r2SCAN run on Pd8Al2Se (P4/mmm) finished: C11 = 221 GPa, C12 = 131 GPa, C13 = 139 GPa, C33 = 212 GPa, C44 = 76.7 GPa, C66 = 75.6 GPa
r2SCAN run on Y3Ru2Ga4 (C2/m) finished: C44 = 65.5 GPa, C55 = 38.4 GPa, C66 = 64.7 GPa, C15 = 0.1 GPa, C25 = 21.7 GPa, C35 = -10.6 GPa
r²SCAN+rVV10 run on C9H10NO9Tb (P-1) finished: C45 = -5.6 GPa, C46 = 0.2 GPa, C56 = -2.1 GPa
r2SCAN run on Hf2NiGa3 (Cm) finished: C44 = 92.0 GPa, C55 = 68.8 GPa, C66 = 89.9 GPa, C15 = -2.9 GPa, C25 = 6.1 GPa, C35 = 6.3 GPa
r²SCAN+rVV10 run on C10H14 (P21/c) finished: C46 = 0.8 GPa
r²SCAN+U run on NaMn2H2Si3BO11 (P-1) finished: C44 = 36.8 GPa, C55 = 42.7 GPa, C66 = 50.2 GPa, C14 = -11.9 GPa, C15 = -4.4 GPa, C16 = -2.0 GPa
r2SCAN run on Fr2NaScF6 (Fm-3m) finished: C11 = 53.3 GPa, C12 = 31.8 GPa, C44 = 24.5 GPa
r²SCAN+rVV10 run on CH7N7O4 (P-1) finished: C45 = 0.8 GPa, C46 = -0.3 GPa, C56 = -3.3 GPa
r2SCAN run on ErNiAl2 (Cmcm) finished: C11 = 190 GPa, C12 = 66.2 GPa, C13 = 90.0 GPa, C22 = 151 GPa, C23 = 53.2 GPa, C33 = 175 GPa
r2SCAN run on Zr5TiIr6 (C2/m) finished: C46 = -0.7 GPa
r2SCAN run on La2Pd3AuAl4 (P-4m2) finished: C11 = 152 GPa, C12 = 61.9 GPa, C13 = 92.0 GPa, C33 = 133 GPa, C44 = 32.1 GPa, C66 = 4.9 GPa
r2SCAN run on BaPtV2O8 (C2/m) finished: C11 = 70.9 GPa, C12 = 35.2 GPa, C13 = 23.4 GPa, C22 = 156 GPa, C23 = 69.5 GPa, C33 = 106 GPa